Simulation summary

Calculations on hcp magnesium in P63/mmc, hexagonal with r2SCAN yield a basal-plane resistivity due to electron-phonon scattering at 300 K of 4.469 uOhm cm, a phonon-limited resistivity along the c axis at 300 K of 3.690 uOhm cm, an electron-phonon mass enhancement parameter λ of 0.232 and a mean free path of electrons at 300 K of 26.94 nm. As measured, Mg (P63/mmc) has a resistivity of 4.6 μΩ cm (single crystal, in the basal plane), a resistivity of 3.94 μΩ cm (single crystal, along c, 300 K) and an electron–phonon coupling constant of 0.29 (hcp, tunnelling, proximity tunnel effect).